Formula & Space group & Case & Theory & Remark & Result \\
\hline
ordered K$_{0.75}$Rb$_{0.25}$Cl$_{2}$F & I4/mmm & - & DFT-PBEsol & - & volume 25 Å^3/atom \\
BaGa$_{2}$HfO$_{6}$ & R$\bar{3}$ & - & DFT-PBEsol & - & hole eff. mass (directional harmonic avg.) 1.779 m_e; G$_{VRH}$ 46.72 GPa; modulus of elasticity (Hill average) 122.5 GPa; single-crystal elastic constant C11 231.3 GPa; single-crystal elastic constant C12 89.65 GPa \\
PdCu$_{2}$Al$_{3}$ & P4/mmm & (001) plane strained biaxially by +1.6% & EAM (force field) & doubtful: it relaxed to a cell whose proportions differ from the given one's by over 8% & volume 15 Å^3/atom \\
V$_{2}$Re$_{2}$Mo$_{3}$ & C2/m & - & PET-MAD-S 1.6 (machine-learned potential) & - & G$_{VRH}$ 84.26 GPa; modulus of elasticity (Hill average) 221.7 GPa; isotropic Poisson ratio (VRH) 0.316; polycrystalline P-wave velocity 5.035 km/s; isotropic aggregate V$_{S}$ 2.614 km/s; elastic-constant Debye temperature T$_{D}$ 355.9 K \\
V$_{3}$Hf$_{3}$GeSi$_{2}$ & P$\bar{6}$2m & - & DFT (r2SCAN) & - & heat of formation -0.3 eV atom⁻¹ \\
Tl$_{2}$SiS$_{3}$ & C2/m & - & DFT-PBEsol & doubtful & electron effective mass m* 0.44 m_e \\
HfZr4N5 & I4/mmm & +2.4% biaxial strain in the (001) plane & DFT-PBEsol & - & volume 12 Å^3/atom \\
NiAs-type niobium monosulfide & - & at 5 GPa & LDA (VWN) & - & density of electronic states g(E) within roughly 0.2 eV on either side of the Fermi level 0.666 states/eV per atom; ⟨v$_{F}$⟩ 5.174 10⁵ m/s \\
PbSrTi$_{2}$O$_{6}$ & P4/mmm & - & PET-OMat-S (machine-learned potential) & - & volume 12 Å^3/atom \\
ordered Sr$_{0.5}$Ca$_{0.5}$PdO$_{3}$ & Amm2 & uniaxial strain ε = -2.4% along [010] & TASK & doubtful & electron effective mass m* 1.52 m_e \\
ordered Sc$_{0.6}$In$_{0.2}$Ga$_{0.2}$N & Imm2 & (001) plane strained biaxially by -4.5% & mBJ & - & electron effective mass m* 0.45 m_e \\
In$_{2}$BiS & R$\bar{3}$m & - & DFT-PBEsol & - & lowest q = 0 optical phonon frequency ν$_{opt}$ (minus sign if imaginary) 71.85 cm⁻¹ \\
Ag$_{2}$SiSe$_{3}$ & Cmc2$_{1}$ & - & DFT (r2SCAN) & - & unit cell dimension a 12.15 Å; lattice constant b 7.321 Å; cell parameter along the c axis 6.663 Å; mass density 5.386 g/cm³; average distance from each atom to its closest neighbor 2.380 Å \\
Au5Ag4Bi & P3m1 & - & hybrid DFT (HSE06) & - & computed band-gap energy 0.0 eV \\
MoCu$_{3}$Te$_{4}$ & P$\bar{4}$3m & - & PET-OMat-S (machine-learned potential) & - & lowest q = 0 optical phonon frequency ν$_{opt}$ (minus sign if imaginary) 63.37 cm⁻¹ \\
C$_{7}$H$_{4}$NiO$_{2}$S$_{7}$ & C2/c & at 2 GPa & rVV10 & - & computed smallest valence-to-conduction band gap at the same k-point 0.477 eV \\